First-principles data

reaction Ru(cod)(CO)3(g) + 2 HCHO(g) → Ru(s) + 4 C2H2(g) + 5 CO(g) + 4 H2(g), cod: 1,5-cyclooctadiene by r2SCAN+rVV10//rev-vdW-DF2 (remark: this method missed its lab check, putting depositions too far uphill) → electronic reaction energy 14.12 eV, reaction free energy with each gas at 1 bar (200 °C) 5.65 eV, reaction free energy with each gas at 1 bar (300 °C) 4.17 eV, reaction free energy with each gas at 1 bar (400 °C) 2.67 eV
reaction Mo(C6H6)(CO)3(g) + 3 N2O(g) → Mo(s) + C6H6(g) + 3 CO2(g) + 3 N2(g) by optB88-vdW//rev-vdW-DF2 (remark: this method missed its lab check, putting depositions too far uphill) → electronic reaction energy -8.24 eV, reaction free energy with each gas at 1 bar (200 °C) -10.25 eV, reaction free energy with each gas at 1 bar (300 °C) -10.64 eV, reaction free energy with each gas at 1 bar (400 °C) -11.03 eV
the reaction RhCp(CO)2(g) + 5/4 O2(g) → Rh(s) + 3/4 CpH(g) + CO2(g) + 9/4 CO(g) + 1/4 H2O(g) by optB88-vdW//rev-vdW-DF2 (remark: this method missed its lab check, putting depositions too far uphill) → electronic reaction energy -3.66 eV, reaction free energy with each gas at 1 bar (200 °C) -5.08 eV, reaction free energy with each gas at 1 bar (300 °C) -5.36 eV, reaction free energy with each gas at 1 bar (400 °C) -5.63 eV
reaction IrCl(CO)3(g) + 1/4 Si2H6(g) → Ir(s) + 1/2 SiCl2(g) + 3 CO(g) + 3/4 H2(g) by rev-vdW-DF2 (remark: this method missed its lab check, putting depositions too far uphill) → electronic reaction energy 1.80 eV, reaction free energy with each gas at 1 bar (200 °C) -0.30 eV, reaction free energy with each gas at 1 bar (300 °C) -0.70 eV, reaction free energy with each gas at 1 bar (400 °C) -1.09 eV
reaction 3 Rh(CH2CHCH2)3(g) + 4 SiH4(g) → Rh3Si4(s) + 9 CH3CHCH2(g) + 7/2 H2(g) by rev-vdW-DF2 (remark: this method missed its lab check, putting depositions too far uphill) → electronic reaction energy -11.47 eV, reaction free energy with each gas at 1 bar (200 °C) -15.45 eV, reaction free energy with each gas at 1 bar (300 °C) -16.36 eV, reaction free energy with each gas at 1 bar (400 °C) -17.26 eV
reaction Ni(iPr-dad)2(g) + 2 SiH4(g) → NiSi2(s) + 4 CH3C(CH2)NH2(g) + 2 C2H4(g) + 2 H2(g), iPr-dad: 1,4-diisopropyl-1,4-diazabutadiene by optB88-vdW//rev-vdW-DF2 (remark: this method missed its lab check, putting depositions too far uphill) → electronic reaction energy 0.98 eV, reaction free energy with each gas at 1 bar (200 °C) -3.13 eV, reaction free energy with each gas at 1 bar (300 °C) -3.98 eV, reaction free energy with each gas at 1 bar (400 °C) -4.83 eV
reaction 3 Mo(PF3)6(g) + SiCl4(g) + 2 H2(g) → Mo3Si(s) + 18 PF3(g) + 4 HCl(g) by r2SCAN+rVV10//rev-vdW-DF2 (remark: this method missed its lab check, putting depositions too far uphill) → electronic reaction energy 14.89 eV, reaction free energy with each gas at 1 bar (200 °C) 0.92 eV, reaction free energy with each gas at 1 bar (300 °C) -1.72 eV, reaction free energy with each gas at 1 bar (400 °C) -4.31 eV
reaction RuCp2(g) + 1/2 Si2H6(g) → RuSi(s) + 2 CpH(g) + 1/2 H2(g) by optB88-vdW//rev-vdW-DF2 (remark: this method missed its lab check, putting depositions too far uphill) → electronic reaction energy -1.24 eV, reaction free energy with each gas at 1 bar (200 °C) -1.93 eV, reaction free energy with each gas at 1 bar (300 °C) -2.08 eV, reaction free energy with each gas at 1 bar (400 °C) -2.23 eV
reaction TaF5(g) + H2(g) + NH3(g) → TaN(s) + 5 HF(g) by rev-vdW-DF2 (remark: this method missed its lab check, putting depositions too far uphill) → electronic reaction energy 3.53 eV, reaction free energy with each gas at 1 bar (200 °C) 2.40 eV, reaction free energy with each gas at 1 bar (300 °C) 2.16 eV, reaction free energy with each gas at 1 bar (400 °C) 1.92 eV
the reaction 2 Ru(C6H6)(chd)(g) + 3 SiH2I2(g) → Ru2Si3(s) + 4 C6H6(g) + 5 H2(g) + 3 I2(g), chd: 1,3-cyclohexadiene by r2SCAN+rVV10//rev-vdW-DF2 (remark: this method missed its lab check, putting depositions too far uphill) → electronic reaction energy -0.94 eV, reaction free energy with each gas at 1 bar (200 °C) -5.46 eV, reaction free energy with each gas at 1 bar (300 °C) -6.27 eV, reaction free energy with each gas at 1 bar (400 °C) -7.09 eV
reaction MoF6(g) + 7 SiH3Cl(g) → MoSi2(s) + 3/2 SiF4(g) + 7/2 SiCl2(g) + 21/2 H2(g) by optB88-vdW//rev-vdW-DF2 (remark: this method missed its lab check, putting depositions too far uphill) → electronic reaction energy -2.91 eV, reaction free energy with each gas at 1 bar (200 °C) -7.43 eV, reaction free energy with each gas at 1 bar (300 °C) -8.26 eV, reaction free energy with each gas at 1 bar (400 °C) -9.11 eV
the reaction W(C6H6)2(g) + 2 SiH4(g) → WSi2(s) + 2 C6H6(g) + 4 H2(g) by r2SCAN+rVV10//rev-vdW-DF2 (remark: this method missed its lab check, putting depositions too far uphill) → electronic reaction energy -3.96 eV, reaction free energy with each gas at 1 bar (200 °C) -5.69 eV, reaction free energy with each gas at 1 bar (300 °C) -6.03 eV, reaction free energy with each gas at 1 bar (400 °C) -6.38 eV
the reaction Co(iPr-amd)2(g) + AlI3(g) → CoAl(s) + 2 CH3CN(g) + 7/2 C2H4(g) + 2 HCN(g) + 3/2 I2(g) + 3 CH4(g), iPr-amd: N,N'-diisopropylacetamidinate by r2SCAN+rVV10//rev-vdW-DF2 (remark: this method missed its lab check, putting depositions too far uphill) → electronic reaction energy 9.33 eV, reaction free energy with each gas at 1 bar (200 °C) 0.99 eV, reaction free energy with each gas at 1 bar (300 °C) -0.56 eV, reaction free energy with each gas at 1 bar (400 °C) -2.08 eV
reaction 2 Ni(acac)2(g) + SiHCl3(g) + 3 H2(g) → Ni2Si(s) + 4 CH3C(O)CHCCH2(g) + 3 HCl(g) + 4 H2O(g), acac: acetylacetonate by RPBE//rev-vdW-DF2 (remark: this method missed its lab check, putting depositions too far uphill) → electronic reaction energy 5.91 eV, reaction free energy with each gas at 1 bar (200 °C) 1.05 eV, reaction free energy with each gas at 1 bar (300 °C) 0.08 eV, reaction free energy with each gas at 1 bar (400 °C) -0.89 eV
the reaction 2 Co(acac)3(g) + 9 Al(CH3)3(g) → Co2Al9(s) + 1/2 CH3CHCH2(g) + 27/2 C2H4(g) + 12 CO(g) + 33/2 CH4(g), acac: acetylacetonate by RPBE//rev-vdW-DF2 (remark: this method missed its lab check, putting depositions too far uphill) → electronic reaction energy 6.24 eV, reaction free energy with each gas at 1 bar (200 °C) -14.96 eV, reaction free energy with each gas at 1 bar (300 °C) -19.03 eV, reaction free energy with each gas at 1 bar (400 °C) -23.01 eV
the reaction 3/2 NiSi2(s) + NiCl2(g) → 5/2 NiSi(s) + 1/2 SiCl4(g) by rev-vdW-DF2 (remark: this method missed its lab check, putting depositions too far uphill) → electronic reaction energy -3.88 eV, reaction free energy with each gas at 1 bar (200 °C) -3.33 eV, reaction free energy with each gas at 1 bar (300 °C) -3.22 eV, reaction free energy with each gas at 1 bar (400 °C) -3.11 eV